DFT results

## (001)-oriented Nb4GeSe8 surface in F-43m, 5.2 Å slab
r²SCAN results
computed band gap: 0.0 eV

## Nb4B2SnAs in P-6m2
SOGGA results
remark: doubtful: it includes the strain energy of another functional's geometry
formation energy from the elements: -0.6 eV atom⁻¹

## (100)-oriented Sn2Ta surface in Fddd, 4.2 Å slab
PET-MAD-S 1.6 (machine-learned potential) results
surface energy σ: 1.4 J/m2

## MoSSe, P_{Se} in a sheet, 1 out of 12
r²SCAN results
lattice parameter along the a axis: 3.253 Å
lattice parameter b: 5.634 Å
vertical height h between the lowest and highest atoms: 3.385 Å
average bond length at the dopant site (3 nearest neighbors): 2.377 Å
change in the in-plane area per atom: 0.254 %

## Ru3NbTaCa in I4/mmm
GGA-PBEsol results
K_0: 152 GPa

## (010)-oriented SnNi2Sb surface in Pbcm, 10.2 Å slab
HSE results
near-Fermi-level density of states (DOS, window half-width ≈ 0.2 eV): 0.433 states/eV per atom

## Ti6CN2O3 in P-1, neutral N vacancy, 36-atom cell, from the pure elements
HSE results
remark: doubtful: it includes the strain energy of another functional's geometry
defect formation enthalpy ΔH_f: 3.9 eV

## (100)-oriented Sn2Al2Ba surface in I4/mmm, 9.3 Å slab
PET-OMat-S (machine-learned potential) results
surface energy σ: 0.5 J/m2

## Ru2TaTi3 in P4/mmm, neutral Ru_{Ti} (8-fold site), relative to the pure elements, supercell of 24 atoms
GGA-PBEsol results
defect formation enthalpy ΔH_f: 2.8 eV

## (101)-oriented CuSO4 surface in P-42c, 11.8 Å slab
HSE results
total magnetic moment per atom: 0.2 μB per atom

## Al2Cu4Co in R-3m
GGA-PBEsol results
near-Fermi-level density of states (DOS, window half-width ≈ 0.4 eV): 0.501 states/eV per atom
spin polarization around the Fermi energy: -9.71 %
maximum site-projected spin moment: 0.542 μB

## Si3C in Cmcm, (001) surface, 8.3 Å film
r²SCAN results
workfunction: 4.8 eV

## HfZrSn in P-62m
r²SCAN results
near-Fermi-level density of states (DOS, window half-width ≈ 0.2 eV): 0.473 states/eV per atom

## (11-20)-oriented Ni3PtFe4 surface in R3m, 6.4 Å slab
GGA-PBEsol results
surface energy σ: 2.4 J/m2

## CaMg5Se6 in C2/m, (010) surface, 17.6 Å film
HSE results
electron affinity: 3.7 eV

## ZnP2O4H4 in Pmma, F_{O} (2-fold site), 1 out of 16
HSE06+D3(BJ) results
substitution energy: 2.6 eV